W6VNb (Cmmm, No. 65) / DFT (r2SCAN) / Nb 4d PDOS at EF (states/eV/Nb atom): 0.26 / V 3d PDOS at EF (states/eV/V atom): 0.43 / W 5d PDOS at EF (states/eV/W atom): 0.27
Zn8Cu4Sc (I4/mmm, No. 139) / DFT (r2SCAN) / Sc 3d PDOS at EF (states/eV/Sc atom): 1.71 / Cu 3d PDOS at EF (states/eV/Cu atom): 0.11 / Zn 3d PDOS at EF (states/eV/Zn atom): 0.009
In4PdRh3 (R-3m, No. 166) / DFT (r2SCAN) / Rh 4d PDOS at EF (states/eV/Rh atom): 1.08 / Pd 4d PDOS at EF (states/eV/Pd atom): 0.58 / In 5s PDOS at EF (states/eV/In atom): 0.050 / In 5p PDOS at EF (states/eV/In atom): 0.37
AlIr2NbSr (I-4m2, No. 119) / DFT (r2SCAN) / Sr 4d PDOS at EF (states/eV/Sr atom): 0.55 / Nb 4d PDOS at EF (states/eV/Nb atom): 1.46 / Ir 5d PDOS at EF (states/eV/Ir atom): 0.45 / Al 3p PDOS at EF (states/eV/Al atom): 0.53
MnYSi2 (P21/m, No. 11) / DFT (r2SCAN) / Y 4d PDOS at EF (states/eV/Y atom): 0.48 / Mn 3d PDOS at EF (states/eV/Mn atom): 0.68 / Si 3p PDOS at EF (states/eV/Si atom): 0.14
InPdTm (P-62m, No. 189) / DFT (r2SCAN) / Tm 5d PDOS at EF (states/eV/Tm atom): 0.94 / Pd 4d PDOS at EF (states/eV/Pd atom): 0.16 / In 5s PDOS at EF (states/eV/In atom): 0.026 / In 5p PDOS at EF (states/eV/In atom): 0.70
Ir6Al2B (Fm-3m) / DFT (r2SCAN) / Ir 5d PDOS at EF (states/eV/Ir atom): 0.51 / Al 3p PDOS at EF (states/eV/Al atom): 0.11 / B 2p PDOS at EF (states/eV/B atom): 0.099
AlCa4Ge3 (Pmm2, No. 25) / DFT (r2SCAN) / Ca 3d PDOS at EF (states/eV/Ca atom): 0.23 / Al 3p PDOS at EF (states/eV/Al atom): 0.34 / Ge 4s PDOS at EF (states/eV/Ge atom): 0.014 / Ge 4p PDOS at EF (states/eV/Ge atom): 0.15